- MgNi4As2 (P42/mnm, tetragonal): DFT (PBEsol) (remark: without LO-TO splitting) highest phonon wavenumber at q = 0 (without LO–TO splitting) 306 1/cm